1. C20H20I3N4O2Re [P-1]: hybrid DFT (HSE06) theoretical direct gap Eg^dir 2.74 eV, theoretical SOC-corrected band gap 2.71 eV, theoretical smallest same-k valence-to-conduction gap with SOC 2.77 eV
2. γ-SeO2: hybrid DFT (HSE06) theoretical direct gap Eg^dir 5.28 eV, theoretical SOC-corrected band gap 5.10 eV
3. C4H4MnN8O2 [P21/c]: r²SCAN+rVV10 theoretical direct gap Eg^dir 1.19 eV
4. cubic Fr2LiSmI6 [#225]: hybrid DFT (HSE06) (remark: 4f levels left out) theoretical direct gap Eg^dir 3.93 eV, theoretical SOC-corrected band gap 3.68 eV, theoretical smallest same-k valence-to-conduction gap with SOC 3.68 eV